Computed values

(11-20)-oriented CdPbSeTe surface (#156), 4.6 Å thick film; LAK; E_vac − E_VBM 5.28 eV